compound  symmetry  theory  magnetic moment per atom [μ_B/atom]
CsAuSe3  C2/c  vdW-DF3-opt2  0.00